DFT results

| Compound | Case | Theory | Remark | Result |
|---|---|---|---|---|
| amorphous InGaZnO$_4$ with a low mass density of 5.53 g cm⁻³ | interstitial H (charge 0; as H on metal; nearest metals Zn at 1.7 Å, Zn at 1.7 Å, Ga at 3.0 Å, Zn at 3.3 Å and In at 3.4 Å) | HSE06 on r²SCAN geometries | not checked against measurements; a learned potential made the glass; the structure isn't a minimum in HSE06; this form is never the stable one in HSE06 | rms width of the whole ESR spectrum from In, Ga and H hyperfine coupling 13.8 mT; square root of the second central moment of the full EPR spectrum due to In, Ga and H hyperfine interactions without the nucleus contributing most 4.3 mT; spin PR (fraction of the ~170-atom supercell) 0.048 |
| amorphous SiO$_2$ with a methylated surface, used as a model of SiOCH, having 2.8 Si-CH$_3$ and 1.4 OH per square nanometer | reaction PH3 → PH2* + H* (with the H going to the surface's O, opening one of the surface's Si-O bonds), lateral cell area: 1.45 nm² | r²SCAN+rVV10 | one patch of a glass that a learned potential made; the slab may have a lower form | H–O separation at the saddle point for the bond that forms 1.05 Å; P–Si separation at the saddle point for the bond that forms 2.70 Å; P–H separation at the saddle point for the bond that breaks 1.93 Å; O–Si separation at the saddle point for the bond that breaks 1.87 Å; lower bound on the imaginary frequency of the transition state 256 cm⁻¹ |